First-principles data

Crystal	Symmetry	System	experimental value	Functional	Result
Al5Sb3Te3	Pm, monoclinic	Br_{Te} center (2-fold site), 1 of 9 replaced	-	HSE06	theoretical widest DOS gap near the Fermi level EF 1.639 eV; theoretical energy gap between occupied and unoccupied states 0.000 eV
ordered Cd0.5Hg0.5S0.5Se0.5	Pmn2_1, orthorhombic	S_{Se}^× center, 32 atoms per supercell	-	HSE06	theoretical widest DOS gap near the Fermi level EF 0.915 eV; theoretical energy gap between occupied and unoccupied states 0.915 eV
Pb7Se2Te5	P-1, triclinic	-	-	AM05	theoretical widest DOS gap near the Fermi level EF 0.556 eV; theoretical energy gap between occupied and unoccupied states 0.556 eV
KMnSbI6	P312, trigonal	Sb_{I}^× center, 27 atoms per supercell	-	PBEsol	theoretical widest DOS gap near the Fermi level EF 0.690 eV; theoretical energy gap between occupied and unoccupied states 0.690 eV
CsAgZrF6	P312	-	-	DD-r2SCANH	theoretical widest DOS gap near the Fermi level EF 9.030 eV; theoretical energy gap between occupied and unoccupied states 9.030 eV
ordered Cs2Cd0.5Zn0.5Pb	C2/m, monoclinic	-	-	DD-RSH-CAM	theoretical widest DOS gap near the Fermi level EF 0.775 eV; theoretical energy gap between occupied and unoccupied states 0.775 eV
In5Ga3P3As5	Pmm2	neutral In vacancy (next to 3 As and 1 P), 32-atom cell	-	HSE06	theoretical widest DOS gap near the Fermi level EF 0.661 eV; theoretical energy gap between occupied and unoccupied states 0.000 eV
zincblende BAs	-	-	band gap = 1.8 eV (approximate value)	vdW-DF-cx	theoretical widest DOS gap near the Fermi level EF 1.354 eV; theoretical energy gap between occupied and unoccupied states 1.354 eV
KFeMo2O8	P-3m1, trigonal	K_{i}^× center, 36 atoms per supercell	-	HSE06	theoretical widest DOS gap near the Fermi level EF 3.272 eV; theoretical energy gap between occupied and unoccupied states 0.000 eV; total spin magnetic moment of the cell 14 μB; largest on-site spin moment 4.037 μB
CaZnAsCl	-	2D sheet	-	HSEsol	theoretical widest DOS gap near the Fermi level EF 1.718 eV; theoretical energy gap between occupied and unoccupied states 1.718 eV
Al3PAs2	Pm, monoclinic	V_{As}^× center (site 3 of 4), 48 atoms per supercell	-	PBEsol	theoretical widest DOS gap near the Fermi level EF 0.903 eV; theoretical energy gap between occupied and unoccupied states 0.000 eV
AgIn3Sb2Te2	P-4m2, tetragonal	-	-	HSE06	theoretical widest DOS gap near the Fermi level EF 0.459 eV; theoretical energy gap between occupied and unoccupied states 0.459 eV